First-principles data

HSE06 predicts that Al2 Cu1 Ru1 [P6₃mc, hexagonal] (remark: doubtful) has a density of states within about 0.2 eV of the Fermi level of 0.268 states/eV per atom.
HSE06 gives O6 Si2 Zr1 [Cm, monoclinic] (on the lattice of ZrTi2O6) a theoretical band gap of 4.82 eV.
r2SCAN+D3(BJ) predicts that Cl1 H6 I1 O2 [R3m, rhombohedral] (-3% biaxial strain in the (0001) plane, other dimensions held) (remark: without LO-TO splitting) has a highest zone-center phonon frequency of 3030 cm⁻¹.
r²SCAN gives F3 K2 Li1 [C2/c, monoclinic] a mean electron effective mass of 0.60 electron masses.